Simulation summary

Calculations on a nanosheet of ordered Zr0.5Ti0.5Br (bilayer, parallel stacking, Br above a hollow site) with LDA yield a DOS within ~0.2 eV of EF of 0.606 states/eV per atom and a bilayer binding energy of 0.162 J m-2.